Calculated properties

interstitial Ag near the interface of amorphous HfO2 on amorphous In3GaZn2O8, 0.5 Å into the amorphous In3GaZn2O8 from interface 2, bonded to 4 O at charge +3, bonded to 3 O + 1 Zn at charge +1 | TASK (remark: one site in one model; shallow levels aren't counted; includes a wider rearrangement of the stack) | stable charge state at the VBM of amorphous In3GaZn2O8: 2 e | stable charge state with the Fermi level at the conduction band minimum of a-In3GaZn2O8: 1 e
O vacancy with added H near the amorphous Al2O3/amorphous In3GaZn2O8 interface, 0.6 Å into the a-In3GaZn2O8 from interface 2 | HSE (remark: one site in one model; shallow levels aren't counted; the passivant doesn't stay bonded at the defect) | stable charge state at the VBM of amorphous In3GaZn2O8: 3 e | stable charge state with the Fermi level at the conduction band minimum of a-In3GaZn2O8: 1 e